Computed values

According to r²SCAN, an In atom (bonded to 6 O; 2.18 Å from the defect) at an O vacancy (charge +2; the missing O was bonded to 1 In and 2 Ga; nearest metals Ga at 2.1 Å, In at 2.2 Å, Ga at 2.4 Å, Zn at 3.0 Å and Ga at 3.0 Å) in amorphous InGaZnO4 (cooled at 270 K/ps) (remark: not checked against measurements; a learned potential made the glass; includes a lasting rearrangement of the glass; without the cell's charged background, about 0.2 eV higher per unit of positive charge; with the core hole its sign may differ) has a ΔE_B(In 1s, initial state) with respect to the pristine-film In average of 0.14 eV and a defect-induced initial-state shift in the In 1s binding energy of the same atom of -0.06 eV.